Simulation summary

According to DFT-PBE, W3GeSi5 (Fmm2) (under uniaxial strain of -3% in the [001] direction) has an energy relative to the unstrained structure of 19.96 meV per atom and a uniaxial stress (tension positive) of -15.86 GPa.

According to PET-OMAD-S (machine-learned potential), a two-dimensional crystal of GeBi2Te4 (biaxial strain ε∥ = +3%) has an energy relative to the unstrained structure of 8.942 meV per atom and a mean in-plane stress (σxx + σyy)/2 (negative in compression) of 2.004 N/m.

According to DFT-r2SCAN, NbZrCN (P4/mmm) (under uniaxial strain of -0.5% in the [100] direction) (remark: doubtful: it includes the strain energy of another functional's geometry) has an energy relative to the unstrained structure of 1.716 meV per atom.

At the DFT-r2SCAN level, TaNbO5 (C2/m) (-3.6% [010] uniaxial strain, lateral dimensions fixed) shows an energy relative to the unstrained structure of 35.36 meV per atom and a uniaxial stress (tension positive) of -20.64 GPa.

According to DFT-r2SCAN, β-cristobalite SiO2 (Fd-3m) (under uniaxial strain of +2.4% in the [001] direction) has an energy relative to the unstrained structure of 2.669 meV per atom and a uniaxial stress (tension positive) of 2.240 GPa.

According to PET-OMat-S (machine-learned potential), Al2AsSb (R3m) (shear strain of +3.6% between the [0001] and [1-100] directions) has an energy relative to the unstrained structure of 2.959 meV per atom and a tangential stress of 0.979 GPa.

According to PET-OMAD-S (machine-learned potential), 2H-SiC (P63mc) (-1.5% uniaxial strain along [0001], other dimensions held) has an energy relative to the unstrained structure of 4.139 meV per atom and a uniaxial stress (tension positive) of -8.663 GPa.

At the PBE+D3(BJ) level, CuSnO2 (P4mm) (-1.2% biaxial strain in the (001) plane) shows an energy relative to the unstrained structure of 2.647 meV per atom.

According to PBE+D3(BJ), a two-dimensional crystal of Sb2SSeI2 (biaxial strain ε∥ = +3%) has an energy relative to the unstrained structure of 4.586 meV per atom and a mean in-plane stress (σxx + σyy)/2 (negative in compression) of 0.766 N/m.

According to DFT-PBEsol, hexagonal diamond Si (P63/mmc) (+3.6% biaxial strain in the (0001) plane) has an energy relative to the unstrained structure of 34.05 meV per atom and an average in-plane stress (tensile positive) of 7.180 GPa.

According to DFT-PBEsol, InGa2N3 (P63mc) (+3% uniaxial strain along [11-20]) has an energy relative to the unstrained structure of 7.048 meV per atom and a uniaxial stress (tension positive) of 6.172 GPa.

According to MACE-MPA-0 (machine-learned potential), SrCaO2 (R-3m) (under uniaxial strain of +2.4% in the [0001] direction) has an energy relative to the unstrained structure of 4.536 meV per atom and a uniaxial stress (tension positive) of 3.865 GPa.

According to DFT-PBEsol, ScGaO3 (R3c) ((0001) in-plane biaxial strain of +2%) has an energy relative to the unstrained structure of 9.981 meV per atom and an average in-plane stress (tensile positive) of 7.431 GPa.

According to PET-OMAD-S (machine-learned potential), SnSiGe2 (I-42d) ((001) in-plane biaxial strain of -3%) has an energy relative to the unstrained structure of 12.95 meV per atom and an average in-plane stress (tensile positive) of -2.971 GPa.

According to SevenNet-l3i5 (machine-learned potential), HfZrO4 (Pc) (+1% biaxial strain in (010), no Poisson relaxation) has an energy relative to the unstrained structure of 2.846 meV per atom and an average in-plane stress (tensile positive) of 3.795 GPa.

At the PBEsol+SOC level, Cd2SSe (P4/mmm) (under uniaxial strain of +0.8% in the [001] direction) shows an energy relative to the unstrained structure of 0.449 meV per atom and a uniaxial stress (tension positive) of 0.839 GPa.